Simulation summary

CuAu-ordered AsGa2Sb was studied in PET-OMAD-S+D3(BJ) (machine-learned potential) (remark: without LO-TO splitting), where its ω_max(Γ) equals 249 cm-1.